DFT results

CuTa [C2/m] by PBE+rVV10L (remark: doubtful: it includes the strain energy of another functional's geometry) => formation energy per atom 0.26 eV atom⁻¹
CdGeTeSe [P-6m2] by rev-vdW-DF2 => formation energy per atom -0.12 eV atom⁻¹
Sn2CuPd [Pnnm] by PBEsol => formation energy per atom -0.32 eV atom⁻¹
Ni2Co2Nb3Si5 [Pmm2] by PBE => formation energy per atom -0.38 eV atom⁻¹
Li2TaPO6 [P4/m] by PBE => formation energy per atom -2.16 eV atom⁻¹
NbZr2RuN4 [Cmmm] by PET-MAD-S 1.6 (machine-learned potential) => formation energy per atom -1.10 eV atom⁻¹
NaAgO [P4/nmm] by PBE => formation energy per atom -0.57 eV atom⁻¹
strontium hafnium sulfide [P4mm] by AM05 (remark: doubtful: it includes the strain energy of another functional's geometry) => formation energy per atom -1.64 eV atom⁻¹
ScGe2SbS5 [P3m1] by LDA (remark: doubtful: it includes the strain energy of another functional's geometry) => formation energy per atom -0.80 eV atom⁻¹
Al3PSb2 [P3m1] by SevenNet-0 (machine-learned potential) => formation energy per atom -0.27 eV atom⁻¹
PbSnO2 [P4mm] by rev-vdW-DF2 => formation energy per atom -1.36 eV atom⁻¹
NbHf [C2/m] by MACE-MPA-0 (machine-learned potential) => formation energy per atom 0.04 eV atom⁻¹